{"formula": "the transition state of the gas-phase oxygen transfer Ru(CH3)Cp(CO) + N2O → RuO(CH3)Cp(CO) + N2", "case": "singlet path", "xc": "ωB97X-D3(BJ)", "remark": "spin-contaminated", "absolute value of the total spin population summed over the first reactant's atoms": 0.47}